{"compound": "YMgKN2", "space_group": "P-4m2", "system": "under 2 GPa pressure", "method": "revPBE+SOC", "calculated VBM–CBM gap [eV]": 1.37}